compound, symmetry, case, method, remark, surface energy [J/m2], measured
La2ScGaO6, P21/c, (112) surface, r2SCAN, -, 1.20, -
Ta₃Nb₁₃(1 0 1) surface, Amm2, -, r2SCAN, -, 2.61, -
Sc5O6, C2/m, (001) surface, r2SCAN, -, 1.46, -
alpha-Bi(0001) surface, -, -, r2SCAN, -, 0.17, Bi (phase not stated): mean surface energy = 0.5 J/m² (513 K)
Nb₄Re(101̄4) surface, R3̄m, -, r2SCAN, -, 2.92, -
hematite (Fe₂O₃), -, (101̄4) facet, r2SCAN+U, -, 1.53, "Fe2O3 (haematite, R-3c): mean surface energy = 1.357 J/m² (surface free energy in vacuo)"
HgFe2O4, Fd-3m, (111) surface, r2SCAN+U+rVV10, -, 1.56, -
La2Pd2O7, Fd-3m, (110) surface, r2SCAN+rVV10, may be polar, 1.52, -